DFT-r2SCAN predicts that Sc₂₃TaSe₂₄S₂₄ in #1 has an elastic shear modulus of 33 GPa and a Young's modulus of 84 GPa.
DFT-r2SCAN predicts that K₂MgBeP₂ (potassium magnesium beryllium phosphide) in #72 has an elastic shear modulus of 23 GPa and a Young's modulus of 56 GPa.
DFT-r2SCAN predicts that AuCu3-type ScIn₃ in #221 has an elastic shear modulus of 23 GPa and a Young's modulus of 61 GPa.
DFT-r2SCAN predicts that GdAg₂₄InAl₆F₄₈ in #1 has an elastic shear modulus of 10 GPa and a Young's modulus of 30 GPa.
r2SCAN+rVV10 gives MnSn3O8 in P2/c an elastic shear modulus of 101 GPa and a Young's modulus of 262 GPa.
DFT-PBEsol gives NdNiGe (neodymium nickel germanide) in #109 an elastic shear modulus of 38 GPa and a Young's modulus of 102 GPa.
r2SCAN+U predicts that Li₃MoO₄ (lithium molybdenum oxide) in #121 has an elastic shear modulus of 70 GPa and a Young's modulus of 171 GPa.
r2SCAN+rVV10 predicts that CuAsSe in #60 has an elastic shear modulus of 29 GPa and a Young's modulus of 76 GPa.
DFT-r2SCAN predicts that NaAg₂O₄ (sodium silver oxide) in #88 has an elastic shear modulus of 16 GPa and a Young's modulus of 43 GPa.
r2SCAN+rVV10 gives Hf2HSe in P4/nmm an elastic shear modulus of 61 GPa and a Young's modulus of 147 GPa.
DFT-r2SCAN gives KHfZr₂O₂N₂ in #160 an elastic shear modulus of 92 GPa and a Young's modulus of 232 GPa.
r2SCAN+U predicts that Sr₂TiVO₆ (strontium titanium vanadium oxide) in #139 has an elastic shear modulus of 104 GPa and a Young's modulus of 263 GPa.
r2SCAN+U predicts that Ni₂FeO₂(BO₃) in #55 has an elastic shear modulus of 83 GPa and a Young's modulus of 218 GPa.
DFT-r2SCAN gives La₃Si₂ (lanthanum silicide) in #127 an elastic shear modulus of 32 GPa and a Young's modulus of 81 GPa.
DFT-r2SCAN gives TiVZnC (titanium vanadium zinc carbide) in #186 an elastic shear modulus of 90 GPa and a Young's modulus of 225 GPa.
DFT-r2SCAN predicts that Sr₃Pd₄H₁₂ (strontium palladium hydride) in #229 has an elastic shear modulus of 43 GPa and a Young's modulus of 110 GPa.